[RS-DDH] ZnCd3SSe3 in Amm2, orthorhombic, neutral v_Se defect (next to 3 Cd and 1 Zn), 32-atom simulation cell: calculated maximum bandgap in the neighbourhood of the Fermi energy = 2.373 eV, calculated ε(lowest unoccupied) − ε(highest occupied) = 2.373 eV